Calculated properties

| formula | space group | system | theory | remark | hole mass (harmonic mean over directions) [m_e] |
|---|---|---|---|---|---|
| AgC2N3 | Cmcm | +2% uniaxial strain along [001] | PBEsol | doubtful | 1.189 |